MnCd7SeTe7 (Pmm2) was studied in HSE06, where its net magnetic moment μ equals 0.3 μ_B/atom. Within r2SCAN+rVV10, Sc$_2$TiZnN (#123) (uniaxial [001] strain of -3%) is found to have a DOS within ~0.2 eV of E$_F$ of 0.498 states/eV per atom.